{"formula": "O3SbTl", "sg": "R-3", "xc": "DFT (PBEsol)", "calculated smallest direct gap [eV]": 2.413}